Simulation summary

crystal & space group & case & method & remark & result \\
\hline
Sc$_2$Ti$_2$Ge$_2$N & I4/mmm & (100) slab, thickness t = 10.0 Å & PBEsol & - & DOS within ~0.2 eV of E$_F$ 0.896 states/eV per atom \\
Sc$_3$ZnO & P6$_3$/m & - & r2SCAN & - & a 6.134 Å; lattice parameter c 5.134 Å \\
UNiPt$_4$ & F-43m & - & HSE06 & doubtful: it includes the strain energy of another functional's geometry & formation energy -0.46 eV/atom \\
Y$_3$Pt$_2$AgIn$_3$ & P-62m & (10-10) slab, thickness t = 20.0 Å & PBEsol & - & electron work function 3.52 eV \\
YScCSe & R3m & (11-20) slab, thickness t = 5.4 Å & LDA & - & conduction band minimum below the vacuum level 3.01 eV \\
Sr$_2$CaPbSe$_4$ & P2/m & neutral strontium vacancy (site 2 of 2), 32 atoms per supercell, pure elements as reference & r²SCAN+SOC & - & E$_{form}$ 6.89 eV \\
Co$_2$NiCu$_2$ & R-3m & - & EAM (force field) & without LO-TO splitting & highest optical phonon frequency at Γ 300 cm⁻¹ \\
BaB$_2$VO$_6$ & R-3 & mercury-for-boron substitution, 1 of 8 replaced & r²SCAN+rVV10 & - & substitution energy E$_{sub}$ 7.39 eV \\
TiWNi$_2$Si$_2$ & P2$_1$/m & (010) slab, thickness t = 3.6 Å & HSE06 & - & DOS within ~0.2 eV of E$_F$ 0.422 states/eV per atom \\
Mn$_4$AlSnC$_2$ & P-6m2 & (11-20) slab, thickness t = 5.9 Å & r2SCAN & not the ground state & magnetic moment per atom 1.40 μ_B/atom \\
WMo3Se4Te4 & Pmm2 & neutral W-on-Se antisite (next to 2 Mo and 1 W), 24-atom cell & r²SCAN+rVV10 & - & calculated energy gap between occupied and unoccupied states 0.000 eV \\
Ti$_6$RhCu & I4/mmm & (100) slab, thickness t = 6.4 Å & r2SCAN & - & electron work function 4.12 eV \\